DFT results

LDA gives a (110) film of MgZrPd2 (about 9 Å thick, with Sn for the outermost Mg) a work function Φ of 4.22 eV. HSE06 predicts that the (110) surface of MgHf4Zr5 in P4/mmm, tetragonal (slab thickness = 8.9 Å) has a work function Φ of 3.67 eV. PBEsol gives the (100) surface of Ag3Sn in Imm2, orthorhombic (slab thickness = 7.8 Å) a work function Φ of 4.13 eV. r2SCAN gives the (100) surface of NbRh8 in I4/mmm (8.1 Å film) a work function Φ of 4.37 eV. vdW-DF2 predicts that the (110) surface of La2ZnIn in P4/mmm, tetragonal (slab thickness = 5.3 Å) (remark: doubtful: the cells may differ in a second way, such as a distortion that only some of them made, so their differences needn't come from the stated change) has a work function Φ of 3.33 eV. HSE06 gives the (110) surface of Ti2WRu in P4/mmm, tetragonal (slab thickness = 10.9 Å) a work function Φ of 4.55 eV. HSE06 gives the (100) surface of RuNi8 in I4/mmm, tetragonal (slab thickness = 11.2 Å) (remark: doubtful: the cells may be in different spin or electronic states, so their differences needn't come from the stated change) a work function Φ of 4.19 eV. PBEsol predicts that the (101) surface of rutile vanadium dioxide in P42/mnm, tetragonal (slab thickness = 9.5 Å) has a work function Φ of 4.93 eV. When VO2 (P21/c) is measured, the work function is 4.81 eV. r2SCAN predicts that the (110) surface of Hf3MnN in Cmcm, orthorhombic (slab thickness = 12.4 Å) (remark: doubtful) has a work function Φ of 3.33 eV. r2SCAN+SOC predicts that the (0001) surface of Ir2In3 in P-3m1, trigonal (slab thickness = 11.0 Å) has a work function Φ of 4.51 eV. LDA gives a slab model of the (0001) surface of Fe2Co3 (thickness ≈ 8 Å, indexed as {111} in the underlying cubic cell, Pd substituted for the outermost Co) a work function Φ of 4.77 eV. HSE06 predicts that the (010) surface of La2PtCuGe4 in Amm2, orthorhombic (slab thickness = 8.7 Å) has a work function Φ of 3.77 eV. PBEsol predicts that the (001) surface of Cu2Al in I41/amd (22.2 Å film) has a work function Φ of 4.45 eV. LDA predicts that the (101) surface of Cr8Rh in I4/mmm, tetragonal (slab thickness = 10.8 Å) has a work function Φ of 4.33 eV. MVS predicts that a (0001) film of CoNi2 (about 12 Å thick ({111} on the underlying cubic axes), with Pt for the outermost Ni) has a work function Φ of 4.92 eV. PBEsol gives the (001) surface of CrCo4 in I4/m, tetragonal (slab thickness = 5.2 Å) (remark: doubtful) a work function Φ of 4.84 eV. r2SCAN gives the (10-10) surface of UIrAl in P-62m (5.9 Å film) a work function Φ of 3.03 eV. rMS-RPBEl gives the (110) surface of Hf2ZrC3 in I4/mmm, tetragonal (slab thickness = 9.3 Å) a work function Φ of 3.71 eV. HSE06 predicts that a slab model of the (110) surface of YNiCu (≈9-Å-thick layer with the outermost Cu substituted by Au, indices in the ordered crystal's lattice basis) has a work function Φ of 3.49 eV. BEEF-vdW predicts that a slab model of the (001) surface of LaZn2In (≈8-Å-thick layer with the outermost In substituted by Sn, indices in the ordered crystal's lattice basis) has a work function Φ of 3.54 eV. PBEsol predicts that a slab model of the (001) surface of La3Ga2Ge4 (≈8-Å-thick layer with the outermost Ga substituted by Sn, indices in the ordered crystal's lattice basis) has a work function Φ of 3.89 eV. LDA predicts that the (10-10) surface of Ti3MoAl2 in P-3m1, trigonal (slab thickness = 11.6 Å) has a work function Φ of 4.03 eV. HSE06 predicts that the (11-20) surface of VHfNbC3 in P3m1, trigonal (slab thickness = 4.7 Å) has a work function Φ of 3.88 eV. r2SCAN+SOC predicts that the (010) surface of Pt2Cu13 in P-1 (10.7 Å film) has a work function Φ of 4.65 eV.